Computed values

[PBEsol ΔSCF on r2SCAN+rVV10 geometries] hydroxylated m-HfO2(-111) with terminal and bridging OH coverages of 2.3 and 2.3 nm⁻², surface Hf atom (bonded to 7 O; 2.2 Å below the surface's top heavy atom; one of 3 alike) (remark: its lab check passed, but had no case like this; less sure for a transition metal in a compound): XPS chemical shift of Hf 4f7/2 from the substrate component = 0.25 eV
[TASK] a Si dangling bond (backed by three Si) near the interface of Al2O3 on Si(001), 0.9 Å into the Si from interface 1, the upper (001) face of Si against Al2O3 (remark: one site in one model; the same calculation in HSE06 failed its lab check): energy of the 0/-1 charge transition level above the valence-band maximum of silicon = 0.46 eV
[r2SCAN+rVV10] Cu6 adsorbed on the α-cristobalite SiO2(101) surface with 4.9 Si-H groups per nm² (remark: this method missed its lab check; reactions weren't searched for, so a lower one may exist): energy of the surface-bond-breaking configuration relative to the lowest-energy intact configuration = -0.74 eV
[transition-state theory on rev-vdW-DF2//r2SCAN+rVV10] clean molybdenum (110) surface, reaction Ru(EtCp)2 → Ru(EtCp)* + EtCp* (Ru(EtCp)2 = bis(ethylcyclopentadienyl)ruthenium) at a full inhibitor layer of butylphosphonic acid (bound by BuPO3H2 → PC4H10O3* + ½ H2; 5.9 per nm²), less one molecule per cell,, in-plane cell area 1.54 nm², pressure of the gas 10 Pa (remark: not checked against measurements; a surface atom is drawn up, over an unknown barrier; from a constrained structure, not a true saddle; its electronic state is in doubt; the reference layer relaxed to a lower form; with estimated vibrations): log10[k(250 °C)/s⁻¹] for the adsorbed precursor state reacting = -71.9
[r2SCAN+rVV10] amorphous TiO2 with 4.1 OH per nm², reaction aniline → aniline* (which only swaps a proton with the surface), 1.46 nm² cell (remark: not checked against measurements; one patch of a glass that a learned potential made; other bonds change too; the step only swaps a proton, and leaves the molecule whole): E(adsorbed products) − E(separated reactants) = -1.22 eV
[RPBE//rev-vdW-DF2] Al–amidinate cleavage on Al/Ni-terminated NiAl(110) (Al(CH3CH(CH2)CH3)2(Me-amd)* → Al(CH3CH(CH2)CH3)2* + Me-amd*), Me-amd: N,N'-dimethylacetamidinate (remark: this method puts whole depositions too far uphill): energy of reaction with all species adsorbed separately = -0.34 eV
[HSE06 on r2SCAN geometries] amorphous indium-gallium oxide (2:1 In:Ga), In atom (bonded to 6 O; 3.92 Å from the defect) at an O vacancy holding one H (charge +1; as H on metal; the missing O was bonded to 3 In and 1 Ga; nearest metals In at 2.1 Å, Ga at 2.1 Å, In at 2.4 Å, In at 2.6 Å and In at 3.3 Å) (remark: such values missed their lab check, which had only other elements; a learned potential made the glass): ¹¹⁵In NMR quadrupolar coupling parameter C_Q = 124 MHz
[optB88-vdW//rev-vdW-DF2] the reaction Me-amd* → CH3NC(CH3)NCH2* + H* on Rh(111), Me-amd: N,N'-dimethylacetamidinate (remark: not checked against measurements): energy of reaction with all species adsorbed separately = -0.27 eV
[r2SCAN+rVV10] non-crystalline TiSi2O6, reaction Ti-O + H2O → Ti-OH + H-O of one molecule with one Ti-O bond, for cleavage of one typical Ti–O bond of length 1.8 Å, Ti center bound to 5 O, departing O bound to 1 Si and 1 Ti, Ti–O–Si angle 123° (remark: a learned potential made the glass; other bonds change too): ZPVE contribution to the reactant-complex energy (w.r.t. the infinitely separated molecule and glass) = 0.13 eV
[DFT (r2SCAN)] P substituting for Si at the (114)[1-10] symmetric tilt grain boundary in C11b MoSi2, most stable site, one solute atom per 0.81 nm²: nearest Mo neighbor distance of the P solute = 2.46 Å, nearest Si neighbor distance of the P solute = 2.71 Å, Bader partial charge of the P impurity atom = -0.74 e, V_Vor(P solute) = 14.4 Å3
[RPBE//rev-vdW-DF2] CH2CCH adsorbed on Al/Rh-terminated RhAl(110) (remark: the same calculation in rev-vdW-DF2 missed its lab check): formation energy w.r.t. CH4(g) + H2(g) = 4.31 eV
[r2SCAN+rVV10] Al_2 cluster on the clean W-terminated WC(0001) surface, lowest-energy structure found, unreacted with the surface (remark: this method missed its lab check): energy gain per atom on clustering of isolated adatoms (positive if clustering is favorable) = 0.50 eV, binding energy of one atom to the rest of the adsorbed cluster, relative to an isolated adatom (positive if bound) = 1.01 eV, ΔE per atom relative to bulk metal = -0.16 eV, Eb/n relative to isolated gas-phase atoms (positive = bound) = 3.90 eV
[LC-ωPBE-D3(BJ)/SMD//B3LYP-D4] Si–H bond scission by HF(aq) in the Si(SiH3)3–H cluster model of Si, adduct-free direct pathway, 1 M etchant, 3 added explicit waters (remark: this method missed its lab check): overall free-energy barrier ΔG‡ (25 °C, largest climb from the reactants or any earlier minimum) = 109.7 kJ/mol, log10 of the reaction rate per bond in 1/s from the Eyring equation at 25 °C with 1 M etchant = -6.4
[hybrid DFT (HSE06)] ZrO2 in the tetragonal P42/nmc phase with 12.5% gallium and 12.5% tantalum substitution on the cation sublattice, zero pressure, one Zr24Ga4Ta4O64 SQS (remark: not checked against measurements; the tetragonal cell is distorted, and is tetragonal only on average): calculated energy gap (counting any defect levels) = 5.5 eV
[rev-vdW-DF2] scission of surface-bound CHNH2 into surface-bound NH2 and CH on the Ni/Si termination of NiSi(111): length of the breaking C-N bond in the transition state = 2.18 Å, modulus of the imaginary harmonic frequency of the transition structure on a rigid slab = 380 cm-1, Bader charge on the adsorbate in the transition state (net) = -1.77 e, ZPE difference between transition state and initial state = -0.12 eV
[harmonic transition-state theory on rev-vdW-DF2] reaction Ru(acac)3* → Ru(acac)2* + acac* on Ru(0001) precovered with 0.6 acac per nm², 1.59 nm² cell, acac: acetylacetonate (remark: this method missed its lab check on clean surfaces' barriers; the barrier may be too high, as the path starts above the reactants' lowest state; any barrier to entering the layer is left out; DFT didn't follow the whole path; may be too fast, as any rise to the separated fragments isn't counted): log10 of the reactive sticking coefficient at 300 °C, neglecting site blocking by the layer = 0.0
[HSE06 ΔSCF on r2SCAN+rVV10 geometries] hydroxylated hexagonal La2O3(0001), with 10.0 OH per nm², C atom (in CH3O3S; bonded to 3 H and S) of the adsorbed product of the step OH* + MeSO3H → O3SMe* + H2O, coverage 0.83 per nm² (remark: not checked against measurements; one of several forms of this termination; the surface is metastable, as it has a lower form; the product may have lower forms; a little less sure, as it converged slowly): ΔEB(C 1s) relative to gas-phase MeSO3H (C bound to 3 H and S) = -1.89 eV
[a collision-limit estimate on ωB97M-V//PBE0-D3(BJ)] gas-phase reaction GaMe3(NCMe) → GaMe3 + MeCN, NCMe: acetonitrile (remark: not checked against measurements): log10(k∞,max/s⁻¹) at 200 °C = 12.8
[rev-vdW-DF2] H2* on Al-terminated Al3Ti(110) (remark: this method missed its lab check on binding energies): harmonic free energy of adsorption at 10 Pa and 200 °C = 0.61 eV, harmonic free energy of adsorption at 10 Pa and 300 °C = 0.74 eV, harmonic free energy of adsorption at 10 Pa and 400 °C = 0.86 eV
[r2SCAN+rVV10] Ti(0001) whose terrace holds 0.8 Cl atoms per nm², etch step *Ti + *Cl → TiCl(g) (the Ti is an adatom, and takes Cl from the terrace), A = 1.19 nm² per surface cell (remark: not checked against measurements; r2SCAN+rVV10's magnetism here may be an artefact; the open-shell product is less sure): ΔE to the separated products = 4.54 eV, reaction energy of the product desorption step = 4.50 eV
[ωB97M-V//r2SCAN+rVV10] amorphous Si3N4 with 4.3 NH2 and 4.3 NH per 100 Å² of surface, reaction HCOOH → O2CH* + H* (by O-H scission, opening one of the surface's Si-N bonds), slab cell with a surface area of 1.16 nm² (remark: not checked against measurements; its edge-sharing tetrahedra may be unusually reactive; one patch of a glass that a learned potential made; the slab has a lower form): E(adsorbed products) − E(separated reactants) = -0.91 eV
[r2SCAN+rVV10] one strontium atom on an unsupported, defect-free monolayer of 1T-SnS2 (remark: not checked against measurements; a trap on the path costs more to leave): out-of-plane migration barrier through the layer from the landing site = 2.39 eV
[ωB97M-V//ωB97X-D3(BJ)] gas-phase dissociative ionization e⁻ + SiMeBr → SiMe⁺ + Br + 2 e⁻ (remark: not checked against measurements): thermochemical threshold at 0 K = 10.65 eV
[ωB97M-V/SMD//B3LYP-D4] third transition state of OH⁻ attack on the silicon nitride model cluster Si(OH)3-NH2 in aqueous solution (Si–N cleavage pathway), 4 further explicit waters, etchant at 1 mol/L, associative path; at this point: H transfer: Wiberg bond index (WBI) for the Si-N bond to the departing group = 0.38, IAO charge on the central Si atom = 1.84 e, q_IAO(leaving N) = -0.76 e
[HSE06 ΔSCF on r2SCAN+rVV10 geometries] gaseous ethylbenzene (PhEt), C atom (bonded to 2 H and 2 C), molecule in isolation: C 1s binding energy (referenced to the vacuum level, calibrated to one measured line) = 290.63 eV, XPS chemical shift of C 1s vs. C bonded to 4 H in CH4(g) = -0.21 eV
[LAK on r2SCAN geometries] amorphous In-Zn oxide (In:Zn = 2:1), O atom (bonded to 3 In at 2.09 to 2.13 Å), defect-free, quenched sample 1 (remark: such values missed their lab check; a learned potential made the glass): electric quadrupole coupling constant C_Q of the O-17 nucleus = 3.46 MHz
[DD-RSH-CAM] cristobalite-like GeSe2 (space group I-42d), Si on Se's site: minimum Si–Se interatomic distance in charge state +2 = 2.45 Å, Si off-site displacement, q = +2 = 2.09 Å, minimum Si–Ge interatomic distance in charge state 0 = 2.47 Å, Si off-site displacement, q = 0 = 0.81 Å, minimum Si–Se interatomic distance in charge state -2 = 2.37 Å, Si off-site displacement, q = -2 = 0.32 Å
[PBEsol + Landauer transport] C segregated to the Σ11 (113)[1-10] symmetric tilt GB in face-centred cubic Ir, interstitial impurity, 1.17 impurity atoms per nm² (remark: the same calculation in r2SCAN missed its lab check on pure metals' clean boundaries; may not be converged): solute-induced increase in specific grain boundary resistance = 0.021 fΩ m², area-normalized resistance = 0.303 fΩ m², mean reflection coefficient for electrons = 38.3 %, specific Landauer conductance (per unit area) = 1.266 ×10¹⁵ S/m²
[HSE06 on r2SCAN geometries] amorphous indium-zinc oxide (1:3 In:Zn), In atom (bonded to 6 O; to 5 O without the defect; 3.05 Å from the defect) at an O vacancy holding one H (charge -1; as H on metal; the missing O was bonded to 3 In and 1 Zn; nearest metals In at 1.7 Å, Zn at 2.0 Å, Zn at 2.2 Å, Zn at 2.7 Å and Zn at 3.0 Å) (remark: such values missed their lab check, which had only other elements; a learned potential made the glass; it may ionize in a larger cell; metals trap two of the electrons, and in HSE06 such forms are almost never as stable as charge +1): ¹¹⁵In NMR quadrupolar coupling parameter C_Q = 283 MHz
[DFT (r2SCAN)] W substituting for In close to the interface between amorphous Al2O3 and bixbyite In2O3(001), at a depth of 0.9 Å from interface 1 in bixbyite In2O3 (remark: one site in one model; one charge is only metastable; the same calculation in HSE06 missed its lab check): +3/+2 thermodynamic transition level with respect to the VBM of bixbyite In2O3 = 1.87 eV
[hybrid DFT (HSE06)] polar orthorhombic (Pca21) ZrO2 with Y on 12.5% of the cation sites and compensating vacancies on 3.12% of the O sites, with the dopants filling adjacent cation planes in turn, normal to the polar phase's b axis, stress-free, Zr28Y4O62 cell (remark: not checked against measurements; the polar phase is strongly distorted): lattice constant a = 5.251 Å, lattice constant b = 5.119 Å, c = 5.121 Å
[LAK on r2SCAN geometries] amorphous In-Ga-Zn-O (In:Ga:Zn = 1:1:2), Ga atom (bonded to 4 O at 1.82 to 1.89 Å), no defects, quench #2 (remark: such values missed their lab check; a learned potential made the glass): NQCC C_Q for Ga-71 = -12.3 MHz